- gallium arsenide GaAs (No. 216), Sb_As at the (111) CTB, rotational twin, defect charge q = 0: r²SCAN (VASP) net atomic charge of Sb from Bader analysis, site nearest the fault plane -0.4 e, minimum Sb–Ga separation for the site nearest the fault plane 2.590 Å, off-center displacement of Sb at the site closest to the fault plane 0.00 Å, Q_Bader(Sb), far from the fault -0.4 e, distance from Sb to its nearest Ga neighbor in the bulk-like region far from the fault 2.588 Å, distance of the Sb atom from its ideal site in the bulk-like region far from the fault 0.00 Å
- single Sb atom on freestanding monolayer h-BN with a divacancy, at its adsorption site: r²SCAN+rVV10 Sb Bader charge 1.05 e, Hirshfeld magnetic moment of Sb 0.23 μ_B, net spin magnetization 1 μ_B, r_min(Sb–N) 2.10 Å, r_min(Sb–B) 2.37 Å
- C1 Si1 (No. 216), Sb_Si at the ESF on the (111) plane, defect charge of +1: DFT-r2SCAN net atomic charge of Sb from Bader analysis, site nearest the fault plane 1.81 e, nearest-neighbor distance of Sb on the site nearest the fault plane 2.056 Å, Q_Bader(Sb), far from the fault 1.77 e, nearest-neighbor distance of Sb far from the fault 2.06 Å
- Sb (single atom) / free-standing pristine 1L 1T-HfSe2, at its adsorption site: r²SCAN+rVV10 Sb Bader charge 0.33 e, Hirshfeld magnetic moment of Sb 0.57 μ_B, net spin magnetization 1 μ_B, r_min(Sb–Se) 2.68 Å, r_min(Sb–Hf) 2.90 Å
- cubic Y2O3 (Ia-3), Sb on Y's site, charge -2, on the Y site with 6 O at 2.25 to 2.33 Å, atom: Sb with 3 O at 2.11 to 2.54 Å, part of the defect: DFT-r2SCAN ground-state Bader charge of Sb 0.70 e
- gallium nitride GaN (No. 216), antimony replacing nitrogen at the intrinsic stacking fault on the (111) plane, defect charge of 0: DFT-r2SCAN net atomic charge of Sb from Bader analysis, site nearest the fault plane -0.71 e, nearest-neighbor distance of Sb on the site nearest the fault plane 2.369 Å, Q_Bader(Sb), far from the fault -0.67 e, nearest-neighbor distance of Sb far from the fault 2.363 Å, relaxation volume at a bulk-like site far from the fault plane 24.5 Å3
- ordered Hf0.5Zr0.5O2 (No. 7), substitutional antimony impurity at the hafnium site, polar orthorhombic phase, Hf and Zr in alternate (001) planes, charge -1, atom: Sb with 7 O at 2.07 to 2.63 Å, part of the defect: DFT-r2SCAN ground-state Bader charge of Sb 2.07 e
- interstitially incorporated Sb in amorphous Si2N2O, defect charge 0, ensemble average over cells: DFT-r2SCAN (remark: a learned potential made the glass) Bader charge on the antimony (Sb) atom at the migration transition state 0.57 e, transition-state total magnetic moment for migration 1 μ_B, NN distance of Sb (migration transition state, TS) 2.02 Å, saddle-point strain energy of the amorphous network during migration 5.30 eV
- one antimony atom on free-standing monolayer 1H-WSe2 with one tungsten vacancy, adsorption geometry, approach from the underside: r²SCAN+rVV10 Sb Bader charge 0.85 e, Hirshfeld magnetic moment of Sb 0.07 μ_B, net spin magnetization 3 μ_B, r_min(Sb–Se) 2.54 Å
- gallium phosphide GaP (No. 216), antimony replacing gallium at the intrinsic stacking fault on the (111) plane, defect charge of 0: r²SCAN (VASP) net atomic charge of Sb from Bader analysis, site nearest the fault plane 0.8 e, minimum Sb–P separation for the site nearest the fault plane 2.654 Å, off-center displacement of Sb at the site closest to the fault plane 0.07 Å, Q_Bader(Sb), far from the fault 0.7 e, distance from Sb to its nearest P neighbor in the bulk-like region far from the fault 2.642 Å, distance of the Sb atom from its ideal site in the bulk-like region far from the fault 0.06 Å